trigonal Ba₅Ta₄O₁₅ (P3̄m1) | r²SCAN+rVV10 | shear modulus 72 GPa | Young's modulus 183 GPa
alpha-Hf2O(PO4)2 (C2/m) | r²SCAN+rVV10 | volume 12.8 Å³ per atom
Pb4MnSn11Te16 (Cm) | r²SCAN+rVV10 | largest atomic moment 4.51 μB | magnetisation 0.00 T | lead of parallel spins over the best other order -5 meV per magnetic atom
triclinic Li₅Ni₃Mn₂O₁₀ (P1) | r²SCAN+U | density 4.66 g/cm³ | energy above competing phases 16 meV/atom
orthorhombic La₂Pd₄Al₃ (Cmce) | r²SCAN+rVV10 | elongation of the equilibrium shape 1.08 | flatness of the equilibrium shape 1.04 | share of the equilibrium shape on its main form of face 25 % | mean surface energy of the equilibrium shape 1.365 J/m² | formation energy of a 5 nm particle -0.655 eV per atom | sphericity of the equilibrium shape 0.97
orthorhombic TiSnO₄ (Cmmm), Rh_{Ti} | the study of a defect (r²SCAN, against HSE06's band edges) | defect's formation energy in mid-gap, under the growth that favours it 0.61 eV
orthorhombic LuMn₆Al₆ (Imm2) | DFT (r2SCAN) | calculated band gap 0.00 eV
triclinic Sr₃Ga₄O₉ (P1̄), Oᵢ | the study of a defect (r²SCAN, against HSE06's band edges) | defect's formation energy in mid-gap, under the growth that favours it 1.73 eV | interstitial's formation energy in mid-gap, from its element 0.63 eV
orthorhombic Sc₆Rh₂Sn (Immm) | DFT (r2SCAN) | magnetic moment 0.00 μB per atom
rhombohedral Ba₂SrTeO₆ (R3̄) | the study of doping limits (r²SCAN, against HSE06's band edges) | n-type doping limit below the conduction-band bottom 1.51 eV | p-type doping limit above the valence-band top 1.04 eV
Sc2ZrN (Immm), (001) surface | DFT (r2SCAN) | surface energy 1.39 J/m²
tetragonal Li₂BaGeTe₄ (I4̄2m) | DD-r²SCANH with spin-orbit coupling | excess of the least direct gap over the band gap by DD-r2SCANH 0.00 eV